Calculated properties

crystal & symmetry & case & functional & remark & result \\
\hline
zinc-blende GaSb & F-43m & Ba on Ga's site & hybrid DFT (HSE06) & an unsure finite-size correction; not converged with the cell's size; spin-orbit coupling matters here, and is left out; a charge may not be stable; not checked against measurements & transition level above valence band (+1/0) 0.17 eV; transition level below conduction band (+1/0) 0.71 eV; transition level above valence band (0/-1) 0.28 eV; transition level below conduction band (0/-1) 0.60 eV \\
ordered Ga0.25Al0.75P & #215 & Mo_i, alloy with an ordered atomic arrangement & r2SCAN with HSE06 band edges & a lower state may be missing & zero phonon line (hole capture at charge 0) 1.15 eV; relaxation energy (hole capture at charge 0) 0.18 eV; mean phonon energy (hole capture at charge 0) 41 meV; lower bound on the Huang Rhys factor (hole capture at charge 0) 4.3; classical barrier to nonradiative capture (hole capture at charge 0) 1.35 eV; emission width at 300 K (hole capture at charge 0) 0.25 eV \\
amorphous SiO2 with 4.1 OH/nm² & - & loss peak (mostly the O-H stretch of OH bonded to Si) in the infrared difference spectrum (after less before, reacting groups only, field normal to the surface, 20 cm-1 line width) of the step O-H* + SiMe3(NC4H8) → O-SiMe2(NC4H8)* + CH4, computational cell 1.5 nm² in area & r2SCAN+rVV10 & such values missed their lab check in r2SCAN+rVV10; one small patch, and a learned potential made the glass; the product may have lower forms & harmonic wavenumber 3850 cm-1 \\
bare TiN(100) & - & reaction Zr(NEtMe)4 → Zr(NEtMe)3* + NEtMe* (dissociative adsorption), 1.16 nm² cell & r2SCAN+rVV10 & this method missed its lab check on barriers; a higher saddle may lie on the way; crowded by its periodic images; the saddle covers only a later part of the step & activation barrier (from the adsorbed state) 1.10 eV; transition-state energy (relative to the separated reactants) -1.93 eV; overall barrier (largest rise from any state to a later one) 1.10 eV \\
monoclinic gallia & - & Ca_Ga–Zr_Ga center, charge +1, spin 1/2, on the Ga site with 6 O at a mean 2.00 Å and the Ga site with 6 O at a mean 2.00 Å, about C1 symmetry, nucleus: O with 2 Ga at 1.91 to 2.07 Å and 1 Ca at 2.29 Å, with the most spin & hybrid DFT (HSE06) & - & principal ¹⁷O hyperfine value (smallest in size) 68.7 MHz; principal ¹⁷O hyperfine value (middle in size) 71.9 MHz; principal ¹⁷O hyperfine value (largest in size) -306 MHz; core-polarization part of the isotropic ¹⁷O hyperfine coupling 106 MHz \\
amorphous GaZnO_x (Ga/Zn = 2/1) & - & Ga atom (neighbours O at 1.84, 1.89 and 2.14 Å; H at 1.80 Å; nearest metal Zn at 2.70 Å; 1.8 Å from the defect) with the most spin in its sphere at an O vacancy holding one H (charge 0; as H on metal; the missing O was bonded to 2 Ga and 1 Zn; nearest metals Ga at 1.8 Å, Zn at 2.0 Å, Ga at 2.4 Å, Ga at 2.6 Å and Zn at 3.2 Å) & DFT (r2SCAN) & not checked against measurements; a learned potential made the glass; it may ionize in a larger cell; this method's Ga and In couplings were 30 to 70% too small in two measured radicals; the isotropic part lacks core polarization; this form is never the stable one in HSE06 & isotropic ⁶⁹Ga hyperfine coupling 2345 MHz; principal ⁶⁹Ga hyperfine value (smallest in size) 2279 MHz; principal ⁶⁹Ga hyperfine value (middle in size) 2286 MHz; principal ⁶⁹Ga hyperfine value (largest in size) 2471 MHz \\
Ni(EtCp)2 adsorbed on Al/Ni-terminated NiAl(110) precovered with 4.9 C2H5 per nm² & - & 1.64 nm² cell & rev-vdW-DF2 & this method missed its lab check on clean surfaces & adsorption energy (negative if bound) -0.83 eV; change in adsorption energy from the clean surface (positive if weaker) 0.21 eV \\
transition state for S penetration into the Si-terminated ZrSi2(021) surface & - & axes c < a < b, 1.6 S atoms/nm², between its most stable site up to 2.58 Å deep and that 2.58 to 5.16 Å deep & rev-vdW-DF2 & the saddle leads to a state with a displaced host atom & vibrational frequency of S in the fixed host (lower of two modes across the path) 198 cm⁻¹; vibrational frequency of S in the fixed host (higher of two modes across the path) 288 cm⁻¹ \\
bare Mo(110) surface & - & C atom (bonded to O and Co, and to 3 Mo of the surface; one of 2 alike) of intact adsorbed Co(CO)3(NO), adsorbate coverage of 0.89 per nm² & r2SCAN+rVV10 & - & bond length C-O 1.33 Å; bond length C-Co 1.84 Å; shortest bond length C-Mo (to the surface) 2.20 Å; longest bond length C-Mo (to the surface) 2.28 Å; height above the adsorbate-free surface's top heavy atom 1.4 Å \\
amorphous InZnO_x (In/Zn = 5/1) & - & O atom (bonded to 3 In and 2 Zn at 2.09 to 2.61 Å), defect-free quenched configuration #3 & HSE06 on r2SCAN geometries & such values missed their lab check; a learned potential made the glass & quadrupole coupling C_Q of ¹⁷O 2.18 MHz \\
one sulfur atom introduced into the amorphous WSi2 structure & - & in one cell, at the most stable site, with nearby atoms Si 2.32, W 2.37, W 2.43, W 2.56, Si 2.58 Å away & DFT (r2SCAN) & a most stable site has a host atom moved to another place, and a lower one may have been missed; a learned potential made the glass & Bader charge of S -1.05 e; rough partial volume of S 11.0 Å³; largest displacement of a host atom (one of Si) 3.29 Å \\
gaseous PBr & - & name: phosphorus monobromide & binary-encounter-Bethe (BEB) theory on G0W0 levels//ωB97X-D3(BJ) & this method missed its lab check & peak total electron-impact ionization cross section 8.19 Å² \\
gas-phase insertion Si(CH3)3(N(CH3)2) + SiHCl → CH3N(CH3)Si(CH3)2SiHClCH3 & - & - & transition-state theory with Eckart tunneling on ωB97M-V//ωB97X-D3(BJ) & this method missed its lab check on rates; may be far slower at low pressure & log10 of the rate constant in cm³ molecule⁻¹ s⁻¹ (100 °C, high-pressure limit) -24.0; log10 of the rate constant in cm³ molecule⁻¹ s⁻¹ (200 °C, high-pressure limit) -22.3; log10 of the rate constant in cm³ molecule⁻¹ s⁻¹ (300 °C, high-pressure limit) -21.1; log10 of the rate constant in cm³ molecule⁻¹ s⁻¹ (400 °C, high-pressure limit) -20.3 \\
AlN(0001) with 0.75 F per top-layer Al atom & - & surface Al atom (bonded to 3 N, and to O of the adsorbate; 1.8 Å below the adsorbate-free surface's top heavy atom; one of 2 alike) beside intact adsorbed MoO2Cl2, adsorbate coverage of 1.00 per nm² & HSE06 ΔSCF on r2SCAN+rVV10 geometries & its lab check passed, but had no case like this; the slab has an unscreened polarization field; the slab's own field lowers the top's lines by roughly 0.55 eV against the substrate's; its calibration, in a metal, may not carry over; a bond of the surface opens & core-level Al 2p3/2 binding energy (from the vacuum level of the adsorbate-free surface, calibrated to one measured line) 80.25 eV \\
the reaction SiH3Cl* → SiH3* + Cl* on Si-terminated PtSi(011) (axes b < a < c) precovered with 17.7 Pt per nm² & - & 1.58 nm² cell & harmonic transition-state theory on r2SCAN+rVV10//rev-vdW-DF2 & the same calculation in rev-vdW-DF2 missed its lab check on clean surfaces' barriers; a bond is so stretched that an adsorbate may be little more than its pieces; the path may rise further; only an estimate, as no saddle converged; further bonds break past the saddle & log10 of the backward rate constant in s⁻¹ (300 °C, per site at unit coverages) 1.2 \\
AlN (wurtzite), Ca content 8.33% and Hf content 8.33% of cation sites & - & (0001) film, +2% biaxial strain, Al40Ca4Hf4N48 SQS cell, homogeneous polarization switching via the h-BN-like structure & HSE06 on r2SCAN+rVV10 geometries & - & calculated band gap (at the transition state) 2.94 eV \\
reaction TiCpCl3* → TiCpCl2* + Cl* on Al-terminated Al3Ti(110) precovered with 2.9 CH3CH(CH2)CH3 per nm² & - & slab area 1.4 × 10⁻¹⁴ cm² per cell & rev-vdW-DF2 & this method missed its lab check on clean surfaces' barriers; the layer rearranges into a higher form than its reference, and a lower one may exist; the search may have missed a lower arrangement of the layer; any barrier to entering the layer is left out & energy of the transition state relative to the gas-phase reactant -0.42 eV \\
Al2O3/Ge(001) interface & - & added F atom (bonded to 1 Al at 1.92 Å and 1 Ge at 2.02 Å with an angle of 126°; 0.4 Å into the amorphous Al2O3 from the interface) at a Ge dangling bond (backed by three Ge) with added F (charge 0; 0.1 Å into the amorphous Al2O3 from the interface) in a stack & hybrid DFT (HSE06) & one small model of the interface; includes a wider rearrangement of the stack & intrinsic-atomic-orbital (IAO) charge of F (ground state) -0.53 e \\
sapphire (aluminium oxide) & - & W_i, spin-polarized, total moment 1 μB at charge state +3 and 2 μB at charge state +2, not the lowest-energy structure but a metastable one at charge state +3 & HISS & one charge is never the lowest (negative U); the same atoms are lower as another defect; such values missed their lab check & emission width at 0 K (electron capture at charge +3) 0.78 eV; emission width at 0 K (hole capture at charge +2) 0.77 eV \\
hydrogen-terminated 4H-SiC(0001) surface & - & reaction Cl(g) + H* → HCl(g) (abstraction by a radical) at a surface Si atom, simulation box cross-sectional area: 0.98 nm2 & RPBE//r2SCAN+rVV10 & r2SCAN+rVV10 missed its lab check on barriers; no saddle was found & overall barrier (largest rise from any state to a later one, desorption included) 0.01 eV \\
HfO2(-111) (monoclinic, hydroxylated, 2.3 terminal OH nm⁻² + 2.3 bridging OH nm⁻²) & - & surface O atom (bonded to 3 Hf, and to W of the adsorbate; 1.0 Å below the adsorbate-free surface's top heavy atom) beside the adsorbed product of the step O-H* + WCl5 → O-WCl4* + HCl, adsorbate coverage of 0.76 per nm² & PBEsol ΔSCF on r2SCAN+rVV10 geometries & its lab check passed, but had no case like this; the product may have lower forms & core-level O 1s binding energy (from the vacuum level of the adsorbate-free surface, calibrated to one measured line) 535.86 eV; core-level O 1s binding-energy shift (relative to the substrate's own line) 0.51 eV \\
gold dialuminide (AuAl2) & #225 & vacancy-assisted Ru migration, at an Al lattice site with a paired Al vacancy, rich limits bounded by the pure elements or by spontaneously forming vacancies, no competing compounds included & RPBE on r2SCAN geometries & the same calculation in r2SCAN missed its lab check; an upper bound; diffusion in real samples may be far faster & activation energy of diffusion with equilibrium vacancies (Au-rich) 1.53 eV; activation energy of diffusion with equilibrium vacancies (Al-rich) 2.16 eV \\
β-Si3N4(0001) with respective NH2 and NH surface densities of 6.0 and 6.0 nm⁻² & - & reaction Al-N-H* + TiCl4 → Al-N-TiCl3* + HCl (next cycle's ligand exchange; following N-H* + AlMe3 → N-AlMe2* + CH4 and then N-AlMe2* + NH3 → N-AlMe(NH2)* + CH4 and then N-AlMe(NH2)* + NH3 → N-Al(NH2)2* + CH4; the grafted Al is bonded to one N and two NH2 of the surface), simulation box cross-sectional area: 1.50 nm2 & r2SCAN+rVV10 & - & highest occupied level of the slab (before the step, relative to vacuum) -4.44 eV; lowest unoccupied level of the slab (before the step, relative to vacuum) -0.80 eV; highest occupied level of the slab (after the step, with any gaseous product gone, relative to vacuum) -5.98 eV; lowest unoccupied level of the slab (after the step, with any gaseous product gone, relative to vacuum) -3.59 eV \\
gaseous CoF2(OH) & - & name: difluoro(hydroxo)cobalt & binary-encounter-Bethe (BEB) theory on G0W0 levels//ωB97X-D3(BJ) & not checked against measurements & total electron-impact ionization cross section at 15 eV 0.215 Å²; total electron-impact ionization cross section at 20 eV 1.44 Å²; total electron-impact ionization cross section at 30 eV 3.61 Å²; total electron-impact ionization cross section at 50 eV 5.95 Å²; total electron-impact ionization cross section at 70 eV 6.96 Å²; total electron-impact ionization cross section at 100 eV 7.49 Å² \\